First-principles data

Compound & Symmetry & Case & Method & Remark & Result \\
\hline
groatite (NaCaMn₂(HPO₄)₂(PO₄)) & - & (010) surface plane, outermost layer a half-occupied layer of H₄O₄, subsurface Na & r²SCAN+U & - & position of filled surface states above the valence band edge 0.17 eV; energy of the lowest unoccupied surface state below the CBM 0.29 eV; directionally averaged tensile surface stress 1.1 N/m \\
Sb₂OSe₂ & C2/m, no. 12 & - & r²SCAN+rVV10 & - & E_f -0.7 eV atom⁻¹ \\
AgZn2InTe4 & I-42m & Sn on In's site, in the growth that favours it most & r²SCAN+rVV10 with HSE06 band edges & - & defect formation energy ΔHD,q (q = +1, EF = EV) -0.09 eV; defect formation energy ΔHD,q (q = 0, EF = EV) 0.90 eV; defect formation energy ΔHD,q (q = -1, EF = EV) 2.23 eV \\
Sr₂FeUO₆ & P2₁/c, no. 14 & (101̄) surface plane, outermost layer O, subsurface O & r²SCAN+U & - & surface relaxation Δz of the outer O atoms (relative to the slab center, outward positive) -0.32 Å \\
Rb2B12H12 & Fm-3 & (111) surface, ending in 3 H over Rb, from the bulk band edges & DFT-HSE06 & - & ionization potential (IP) 7.5 eV \\
BaLaAuTeSe₂ & Cmcm, no. 63 & Y(Ba) defect & r²SCAN+rVV10 with HSE06 band edges & - & (+/−) defect level above the top of the valence band 1.19 eV; (+/−) defect level below the bottom of the conduction band 0.58 eV \\
SbO(AsO4) & P212121 & interstitial O & r²SCAN with HSE06 band edges & further charges may be stable & N_unpaired (q = +2) 2; N_unpaired (q = 0) 0.00; N_unpaired (q = -2) 0.00 \\
(ScₓIn₁₋ₓ)₂Si₂O₇ (x = 0.9) & C2/m, no. 12 & random solid solution & DFT-r2SCAN & - & cell volume per atom 12 Å3/atom \\